r2SCAN predicts that ZnPdSe2 in P4_2/mmc, No. 131 has a net magnetization of 0.00 μB per atom. PBEsol predicts that BaAgAl4Si2 in R-3m, No. 166 has a volume per atom of 21.6 A^3/atom. r2SCAN predicts that Ce2HfO5 in Pnma, No. 62 has a formation enthalpy of -3.73 eV atom⁻¹. r2SCAN predicts that the ordered Ta0.5Nb0.5(221) surface in Cmmm, No. 65 has an E_surf of 2.67 J m⁻².